Simulation summary

r2SCAN gives a Ga vacancy near the interface of Al2O3 on In0.5Ga0.5As(110) (1.0 Å into the In0.5Ga0.5As from interface 1, the upper (110) face of In0.5Ga0.5As against Al2O3, at a site bonded to 3 As + 1 O) (remark: one site in one model; one charge is only metastable; includes a wider rearrangement of the stack; not converged with the cell's size; the same calculation in HSE06 missed its lab check) a (0/-1) charge transition level above the VBM of In0.5Ga0.5As of -0.28 eV and a (-1/-3) charge transition level above the VBM of In0.5Ga0.5As of 0.70 eV.